{"compound": "Ga5AlSb2As4", "space_group": "P1", "method": "DFT-PBE", "ΔE_f [eV atom⁻¹]": -0.28}